DFT results

Al3Ga4N5P2 [Cm, monoclinic], mercury replacing gallium (site 3 of 4), substituted fraction x = 1/8 by optB86b-vdW (remark: doubtful: it includes the strain energy of another functional's geometry) -> ΔE_sub 3.30 eV